DFT results

At the HSE level, the (010) surface of monoclinic CaMn2Bi2 (No. 11) (8.1 Å thick film) (remark: not the ground state; doubtful: it includes the strain energy of another functional's geometry) shows a specific surface energy of 0.65 J m-2.
At the PET-OMAD-S (machine-learned potential) level, Y2PtAs2 (P63mc) shows a ΔEf of -1.36 eV per atom.
According to r²SCAN, TiPt2Ga (Pmmn) has a unit cell dimension a of 4.622 Å, a b of 5.513 Å and a c lattice constant of 4.714 Å.
According to GGA-PBEsol, the (11-20) surface of rhombohedral BaMoF6 (No. 166) (11.2 Å thick film) has a net spin moment of 0.25 Bohr magnetons per atom.
At the BEEF-vdW level, Au substituting for Pd (next to 8 Ni and 4 Pd) in PtPd3Ni4 (C2/m) (1 in 12) (remark: doubtful: the average over energy may be far from the value at the Fermi level itself, and can even change the other way) shows a degree of spin polarisation around EF of -57.00 %.
At the r²SCAN level, In substituting for Zr in ZrTe (P-6m2) (1 in 18) shows a substitution energy of 2.96 eV.
At the r²SCAN level, the P_Te defect (site 1 of 3) in monoclinic VPd3Te8 (No. 12) (1 out of 24) (remark: not the ground state) shows a unit cell dimension a of 10.99 Å, a b of 8.034 Å, a c lattice constant of 8.830 Å, an average bond length at the dopant site (3 nearest neighbors) of 2.394 Å and a volume change per atom of -0.996 %.
According to r²SCAN, the Fe_Mn defect (14-fold site) in tetragonal Mn4Co5Ni (No. 123) (25% Fe substitution) has a density of states within about 0.4 eV of the Fermi energy of 0.728 states/eV per atom, a degree of spin polarisation around EF of 3.73 %, a net spin magnetization integrated over the cell of 20.55 μB and a maximum atom-resolved spin moment of 3.312 μB.
According to DFT-LDA, rhombohedral Ba2SrNb2O8 (No. 166) (remark: doubtful: it includes the strain energy of another functional's geometry) has an alloy formation enthalpy from the R-3m parent compounds Ba3Nb2O8 and Sr3Nb2O8 of 20.84 meV per atom.
At the HSE03 level, the (110) surface of wolframite-type ScTaO4 (P2/c) (3.7 Å film) shows a calculated bandgap of 5.06 eV.
According to HSE, the (010) surface of CoGa2 (Cmcm) (12.6 Å film) has a density of states within about 0.2 eV of the Fermi energy of 0.209 states/eV per atom.
According to optPBE-vdW, monoclinic Y2VIr2Rh (No. 12) has a ΔEf of -0.83 eV per atom.
According to r²SCAN+rVV10, tetragonal Ta2RuPt (No. 139) has a density of states within about 0.4 eV of the Fermi energy of 0.685 states/eV per atom.
At the HSE level, the Sn_Ge defect in tetragonal La2Ir4GeAs3 (No. 115) (1 out of 4) shows a density of states within about 0.4 eV of the Fermi energy of 0.363 states/eV per atom.
At the MACE-MPA-0+D3(BJ) (machine-learned potential) level, Au4In4TeSe7 (Pm) shows a speed of sound (shear waves, polycrystal) of 1.107 km/s and an elastic-constant Debye temperature TD of 120.9 K.
At the GGA-PBEsol level, the (010) surface of monoclinic CaYCuTe3 (No. 11) (6.3 Å thick film) shows a calculated minimum direct band gap of 0.237 eV.
At the WC level, trigonal Co2Cu5Al5 (No. 156) shows a density of states within about 0.4 eV of the Fermi energy of 0.542 states/eV per atom, a degree of spin polarisation around EF of -22.17 % and a maximum atom-resolved spin moment of 0.993 μB.
At the DFT-LDA level, the (10-10) surface of hexagonal SnGe (No. 186) (d_slab = 11.2 Å, hydrogen termination) shows a VBM depth below vacuum of 4.50 eV.
At the r²SCAN level, K4AuCuP2 (C2/m) shows an elastic-constant Debye temperature TD of 208.2 K.
At the r²SCAN level, the neutral V_Zn defect (site 2 of 2) in tetragonal Ti12AgZn3 (No. 123) (pure-element reservoirs, 32-atom supercell) shows a defect formation enthalpy ΔHf of 3.54 eV.
At the TASK level, orthorhombic RbKAuSb (No. 40) shows a calculated largest eigenvalue gap in the neighborhood of the Fermi level of 2.063 eV and a calculated HOMO-LUMO gap of 2.063 eV.
At the r²SCAN+rVV10 level, the Si_B defect in orthorhombic Ca2BN2F (No. 62) (1 out of 8) shows a net spin magnetization integrated over the cell of 1 μB and a maximum atom-resolved spin moment of 0.151 μB.
At the GGA-PBEsol level, orthorhombic MnCoB2 (No. 26) shows a density of states within about 0.2 eV of the Fermi energy of 0.631 states/eV per atom, a degree of spin polarisation around EF of -40.10 % and a maximum atom-resolved spin moment of 1.559 μB.
According to GGA-PBEsol, cubic Pt4In7Fe (No. 227) (pair in the far arrangement) has a density of states within about 0.4 eV of the Fermi energy of 0.500 states/eV per atom, a net spin magnetization integrated over the cell of 5.711 μB and a maximum atom-resolved spin moment of 3.094 μB.
At the HSE level, the (110) surface of tetragonal BeZnS2 (No. 122) (5.4 Å thick film) shows a VBM depth below vacuum of 7.04 eV.
According to GGA-PBEsol, the (010) surface of monoclinic PtSeTe (No. 12) (8.0 Å thick film) has a WF of 5.02 eV.
According to DFT-LDA, the (010) surface of orthorhombic Rb2AgTaS4 (No. 70) (10.1 Å thick film) has a conduction band minimum below the vacuum level of 3.18 eV.
At the HSE level, tetragonal Pb2Sn2SSe3 (No. 99) shows a calculated largest eigenvalue gap in the neighborhood of the Fermi level of 0.448 eV and a calculated HOMO-LUMO gap of 0.448 eV.
At the GGA-PBEsol level, Co10NiPtAl4 (Imm2) shows a net spin moment of 0.80 Bohr magnetons per atom.
At the r²SCAN level, monoclinic YWN3 (No. 12) shows a me* of 0.47 mₑ.
According to BEEF-vdW, the (100) surface of Fe2TlS2 (I4/mmm) (7.3 Å film) has a WF of 4.50 eV.
According to HISS, a (001)-oriented film of Nb2Cu (≈9 Å thick, Nb → V substitution at the outermost Nb sites) (remark: doubtful) has a WF of 3.24 eV.